Calculations on the calcium rhodium zinc arsenide Ca2Rh4ZnAs3 [P-4m2] with r2SCAN yield an average Bader volume of Ca of 13.2 Å³, an average Bader volume of Rh of 19.8 Å³, an average Bader volume of Zn of 13.4 Å³ and an average Bader volume of As of 18.9 Å³.
With r2SCAN, we obtain for Y2RuGa8 intermetallic [P4/mmm] an average Bader volume of Y of 15.1 Å³, an average Bader volume of Ru of 19.6 Å³ and an average Bader volume of Ga of 19.1 Å³.
With r2SCAN, we obtain for Pd6Ag5Sn [P2/m] an average Bader volume of Pd of 16.7 Å³, an average Bader volume of Ag of 15.8 Å³ and an average Bader volume of Sn of 15.6 Å³.
With r2SCAN, we obtain for Ca6Ni2In intermetallic [Immm] an average Bader volume of Ca of 18.6 Å³, an average Bader volume of Ni of 36.4 Å³ and an average Bader volume of In of 61.5 Å³.
With r²SCAN+rVV10, we obtain for C11H15N3O3 [P-1] an average Bader volume of C of 8.5 Å³, an average Bader volume of H of 5.8 Å³, an average Bader volume of O of 17.0 Å³ and an average Bader volume of N of 15.7 Å³.
With r2SCAN, we obtain for V12ZnSn3 intermetallic [Pmmm] an average Bader volume of V of 13.3 Å³, an average Bader volume of Zn of 17.2 Å³ and an average Bader volume of Sn of 23.1 Å³.
Calculations on B2H8Pu [R-3m] with r2SCAN yield an average Bader volume of Pu of 21.2 Å³, an average Bader volume of B of 3.3 Å³ and an average Bader volume of H of 8.0 Å³.
Calculations on C3NS4Y8 [R-3m] with r2SCAN yield an average Bader volume of Y of 14.2 Å³, an average Bader volume of C of 20.6 Å³, an average Bader volume of N of 18.3 Å³ and an average Bader volume of S of 26.1 Å³.